Calculated properties

Formula  Symmetry  Theory  Result
θ-triiron carbide  -  r2SCAN  partial DOS of Fe 3d states at EF per eV and Fe atom 0.65; partial DOS of C 2p states at EF per eV and C atom 0.20
CuSc₃C₄  Immm, no. 71  r2SCAN  partial DOS of Sc 3d states at EF per eV and Sc atom 0.46; partial DOS of Cu 3d states at EF per eV and Cu atom 0.21; partial DOS of C 2p states at EF per eV and C atom 0.19